Within SOGGA, CuBSTe (I2_12_12_1) is found to have an enthalpy of formation of -0.06 eV per atom. Within rev-vdW-DF2, YPd5Al2 (I4/mmm) (remark: doubtful: it includes the strain energy of another functional's geometry) is found to have an enthalpy of formation of -0.92 eV per atom. Within HSE06 hybrid DFT, In2SnGeO7 (Cm) is found to have an enthalpy of formation of -1.66 eV per atom. Within HSE06 hybrid DFT, Pd2Ni (Immm) (remark: doubtful: it includes the strain energy of another functional's geometry) is found to have an enthalpy of formation of -0.19 eV per atom. TiNb (Pm-3m) was studied in OFR2 (remark: doubtful: it includes the strain energy of another functional's geometry), where its enthalpy of formation equals 0.09 eV per atom. Within SevenNet-0+D3(BJ) (machine-learned potential), HgZn3Se4 (Cm) is found to have an enthalpy of formation of -0.54 eV per atom. Within SCAN+rVV10, CoIr2Ni3GeSi5 (Pmm2) (remark: doubtful: it includes the strain energy of another functional's geometry) is found to have an enthalpy of formation of -0.42 eV per atom. Within r2SCAN meta-GGA, V2PtNi8 (C2/m) (remark: doubtful: it includes the strain energy of another functional's geometry) is found to have an enthalpy of formation of -0.17 eV per atom. Within r2SCAN meta-GGA, CuAlSeTe (I2_12_12_1) is found to have an enthalpy of formation of -0.57 eV per atom. NaSr4B3N6 (Im-3m) was studied in WC (remark: doubtful: it includes the strain energy of another functional's geometry), where its enthalpy of formation equals -1.14 eV per atom. LiAgHgBr4 (I-4) was studied in SCAN+rVV10, where its enthalpy of formation equals -0.94 eV per atom. Within DFT (PBEsol), α-OsP4 is found to have an enthalpy of formation of -0.44 eV per atom. Within r2SCAN meta-GGA, Ti5Ru7 (P-3m1) is found to have an enthalpy of formation of -0.32 eV per atom. In6TeS2Se3 (Cm) was studied in SG4 (remark: doubtful: it includes the strain energy of another functional's geometry), where its enthalpy of formation equals -0.41 eV per atom. Within r²SCAN+rVV10, hexagonal Ga2S3 is found to have an enthalpy of formation of -0.89 eV per atom. Experimentally, Ga2S3 (Cc) has a formation enthalpy of -122.8 kcal/mol (298 K). Within DFT (PBEsol), La6Ag5Al (Cmmm) is found to have an enthalpy of formation of -0.24 eV per atom. Within MACE-MPA-0 (machine-learned potential), Fe16IrAu (C2/m) is found to have an enthalpy of formation of 0.04 eV per atom. Mg3Au2Ag2 (R-3m) was studied in HSE06 hybrid DFT (remark: doubtful: it includes the strain energy of another functional's geometry), where its enthalpy of formation equals -0.39 eV per atom. Within DFT (PBEsol), Zr2Pd2Cu2GaAl (P-4m2) is found to have an enthalpy of formation of -0.59 eV per atom. Au5Ag (Cmmm) was studied in DFT (PBEsol), where its enthalpy of formation equals -0.03 eV per atom. Y4SeS3Te2 (C2) was studied in r2SCAN meta-GGA, where its enthalpy of formation equals -2.16 eV per atom. Within HSE06 hybrid DFT, Nb2ZrVB3 (Cm) is found to have an enthalpy of formation of -0.49 eV per atom. Within r2SCAN meta-GGA, YNiCuSi2 (I-4m2) is found to have an enthalpy of formation of -0.75 eV per atom. Within r2SCAN meta-GGA, Y2Cu4AlGa3 (Amm2) is found to have an enthalpy of formation of -0.47 eV per atom.